First-principles data

amorphous multicomponent oxide with In, Ga and Zn cations in a mole ratio of 4:1:1, In atom (bonded to 6 O at 2.15 to 2.30 Å), quenched, defect-free, sample ID 1 | DFT-r2SCAN (remark: such values missed their lab check, which had only other elements; a learned potential made the glass) | ¹¹⁵In quadrupolar coupling constant C_Q: 160 MHz | asymmetry parameter η of the electric field gradient tensor: 0.84
a-InGaZnO4 obtained at a quenching rate of 270 K ps⁻¹, In atom (bonded to 7 O; 2.78 Å from the defect) at interstitial H (charge +1; as a hydroxyl; nearest metals In at 2.6 Å, In at 2.7 Å, In at 2.8 Å, Ga at 2.8 Å and Zn at 2.9 Å) | DFT-r2SCAN (remark: such values missed their lab check, which had only other elements; a learned potential made the glass; includes a lasting rearrangement of the glass) | ¹¹⁵In quadrupolar coupling constant C_Q: -122 MHz | asymmetry parameter η of the electric field gradient tensor: 0.18
amorphous In-Ga-Zn oxide (In:Ga:Zn = 3:1:2), In atom (bonded to 5 O; 2.67 Å from the defect) at interstitial H (charge +1; as a hydroxyl; nearest metals In at 2.6 Å, In at 2.7 Å, In at 2.8 Å, Ga at 2.8 Å and In at 2.9 Å) | HSE06 on r²SCAN geometries (remark: such values missed their lab check, which had only other elements; a learned potential made the glass) | ¹¹⁵In quadrupolar coupling constant C_Q: 172 MHz
amorphous multicomponent oxide with In, Ga and Zn cations in a mole ratio of 2:1:2, In atom (bonded to 6 O; 2.53 Å from the defect) at interstitial H (charge -1; as a hydroxyl; nearest metals Zn at 2.4 Å, In at 2.5 Å, Zn at 2.7 Å, Zn at 2.7 Å and In at 2.9 Å) | HSE06 on r²SCAN geometries (remark: such values missed their lab check, which had only other elements; a learned potential made the glass; metals trap two of the electrons, and in HSE06 such forms are almost never as stable as charge +1; includes a lasting rearrangement of the glass) | ¹¹⁵In quadrupolar coupling constant C_Q: -247 MHz
amorphous multicomponent oxide with In, Ga and Zn cations in a mole ratio of 10:1:1, In atom (bonded to 6 O; 3.41 Å from the defect) at interstitial H (charge -1; as a hydroxyl; nearest metals Ga at 2.4 Å, In at 2.8 Å, In at 3.0 Å, In at 3.1 Å and In at 3.1 Å) | HSE06 on r²SCAN geometries (remark: such values missed their lab check, which had only other elements; a learned potential made the glass; metals trap two of the electrons, and in HSE06 such forms are almost never as stable as charge +1; includes a lasting rearrangement of the glass) | ¹¹⁵In quadrupolar coupling constant C_Q: -149 MHz
amorphous multicomponent oxide with In, Ga and Zn cations in a mole ratio of 5:1:3, In atom (bonded to 5 O; to 6 O without the defect; 3.20 Å from the defect) at interstitial H (charge -1; as a hydroxyl; nearest metals Zn at 2.6 Å, In at 2.8 Å, In at 2.9 Å, In at 3.1 Å and In at 3.1 Å) | HSE06 on r²SCAN geometries (remark: such values missed their lab check, which had only other elements; a learned potential made the glass; metals trap two of the electrons, and in HSE06 such forms are almost never as stable as charge +1; includes a lasting rearrangement of the glass) | ¹¹⁵In quadrupolar coupling constant C_Q: -343 MHz
amorphous multicomponent oxide with In, Ga and Zn cations in a mole ratio of 2:1:1, In atom (bonded to 6 O at 2.07 to 2.51 Å), quenched, defect-free, sample ID 1 | DFT-r2SCAN (remark: such values missed their lab check, which had only other elements; a learned potential made the glass; the sign means little, as η is near 1) | ¹¹⁵In quadrupolar coupling constant C_Q: 224 MHz | asymmetry parameter η of the electric field gradient tensor: 0.93
amorphous multicomponent oxide with In, Ga and Zn cations in a mole ratio of 5:1:6, In atom (bonded to 4 O at 2.04 to 2.12 Å), quenched, defect-free, sample ID 4 | r²SCAN with semicore states (remark: such values missed their lab check, which had only other elements; a learned potential made the glass; the sign means little, as η is near 1) | ¹¹⁵In quadrupolar coupling constant C_Q: -266 MHz
amorphous In-Ga mixed oxide with a molar In-to-Ga ratio of 3:1, In atom (bonded to 5 O; to 6 O without the defect; 2.32 Å from the defect) at an O vacancy (charge +2; the missing O was bonded to 3 In and 1 Ga; nearest metals In at 2.2 Å, Ga at 2.3 Å, In at 2.3 Å, In at 2.8 Å and Ga at 3.1 Å) | LAK on r²SCAN geometries (remark: such values missed their lab check, which had only other elements; a learned potential made the glass; the sign means little, as η is near 1) | ¹¹⁵In quadrupolar coupling constant C_Q: 342 MHz
In2O3 in the amorphous phase, In atom (bonded to 5 O; to 6 O without the defect; 2.52 Å from the defect) at an O vacancy (charge +2; the missing O was bonded to 3 In; nearest metals In at 2.5 Å, In at 2.7 Å, In at 2.8 Å, In at 2.9 Å and In at 3.6 Å) | LAK on r²SCAN geometries (remark: such values missed their lab check, which had only other elements; a learned potential made the glass) | ¹¹⁵In quadrupolar coupling constant C_Q: 260 MHz
amorphous In-Ga-Zn oxide (In:Ga:Zn = 3:1:1), In atom (bonded to 6 O; 3.81 Å from the defect) at interstitial H (charge +1; as a hydroxyl; nearest metals Zn at 2.4 Å, In at 2.6 Å, Ga at 2.7 Å, In at 3.1 Å and In at 3.1 Å) | LAK on r²SCAN geometries (remark: such values missed their lab check, which had only other elements; a learned potential made the glass) | ¹¹⁵In quadrupolar coupling constant C_Q: 109 MHz
amorphous In-Ga-Zn oxide (In:Ga:Zn = 1:2:1), In atom (bonded to 5 O at 2.07 to 2.24 Å), defect-free, quenched sample 2 | HSE06 on r²SCAN geometries (remark: such values missed their lab check, which had only other elements; a learned potential made the glass) | ¹¹⁵In quadrupolar coupling constant C_Q: 300 MHz
amorphous multicomponent oxide with In, Ga and Zn cations in a mole ratio of 2:2:1, In atom (bonded to 5 O; 2.48 Å from the defect) at interstitial H (charge -1; as a hydroxyl; nearest metals Zn at 2.4 Å, Ga at 2.5 Å, In at 2.5 Å, In at 3.0 Å and Ga at 3.2 Å) | LAK on r²SCAN geometries (remark: such values missed their lab check, which had only other elements; a learned potential made the glass; it may ionize in a larger cell; metals trap two of the electrons, and in HSE06 such forms are almost never as stable as charge +1) | ¹¹⁵In quadrupolar coupling constant C_Q: -160 MHz
amorphous In-Ga mixed oxide with a molar In-to-Ga ratio of 2:1, In atom (with a share of the trapped electrons; neighbours O at 2.16, 2.16, 2.22 and 2.24 Å; nearest metal Ga at 2.92 Å; 2.13 Å from the defect) at an O vacancy (charge 0; the missing O was bonded to 1 In and 2 Ga; nearest metals Ga at 2.0 Å, In at 2.1 Å, Ga at 2.3 Å, In at 2.4 Å and In at 3.2 Å) | HSE06 on r²SCAN geometries (remark: such values missed their lab check, which had only other elements; a learned potential made the glass) | ¹¹⁵In quadrupolar coupling constant C_Q: -70 MHz | asymmetry parameter η of the electric field gradient tensor: 0.80
amorphous In-Zn oxide (In:Zn = 5:1), In atom (bonded to 6 O; to 5 O without the defect; 2.64 Å from the defect) at interstitial H (charge -1; as a hydroxyl; nearest metals Zn at 2.5 Å, In at 2.6 Å, In at 2.8 Å, In at 2.9 Å and In at 2.9 Å) | LAK on r²SCAN geometries (remark: such values missed their lab check, which had only other elements; a learned potential made the glass; it may ionize in a larger cell; metals trap two of the electrons, and in HSE06 such forms are almost never as stable as charge +1; includes a lasting rearrangement of the glass) | ¹¹⁵In quadrupolar coupling constant C_Q: 136 MHz
amorphous In-Ga mixed oxide with a molar In-to-Ga ratio of 1:5, In atom (bonded to 5 O; 3.48 Å from the defect) at an O vacancy (charge 0; the missing O was bonded to 1 In and 3 Ga; nearest metals Ga at 1.3 Å, In at 2.2 Å, Ga at 2.4 Å, Ga at 3.0 Å and In at 3.5 Å) | HSE06 on r²SCAN geometries (remark: such values missed their lab check, which had only other elements; a learned potential made the glass) | ¹¹⁵In quadrupolar coupling constant C_Q: -204 MHz
amorphous In-Ga-Zn oxide (In:Ga:Zn = 4:2:3), In atom (bonded to 5 O; 3.01 Å from the defect) at interstitial H (charge +1; as a hydroxyl; nearest metals Zn at 2.5 Å, Zn at 2.5 Å, In at 2.5 Å, Ga at 2.8 Å and Ga at 2.8 Å) | LAK on r²SCAN geometries (remark: such values missed their lab check, which had only other elements; a learned potential made the glass) | ¹¹⁵In quadrupolar coupling constant C_Q: 347 MHz
amorphous In-Zn mixed oxide with a molar In-to-Zn ratio of 1:1, In atom (bonded to 6 O at 2.10 to 2.36 Å), quenched, defect-free, sample ID 1 | LAK on r²SCAN geometries (remark: such values missed their lab check, which had only other elements; a learned potential made the glass; the sign means little, as η is near 1) | ¹¹⁵In quadrupolar coupling constant C_Q: 155 MHz